DFT results

r2SCAN gives tetragonal double perovskite Sr₂GaSbO₆ a density of 6.30 g/cm³, an energy above competing phases of -13 meV/atom and a cohesive energy of 5.07 eV/atom. Experimentally, Sr2GaSbO6 (I4/m) has a density of 6.22 g/cm³ (tetragonal).